Calculated properties

revTPSS predicts that an ultrathin sheet of ordered HfSe1.5S0.5 has a theoretical E_gap of 0.56 eV. rVV10 gives WMo3Te8 (P-6m2) a bulk elastic modulus of 40 GPa.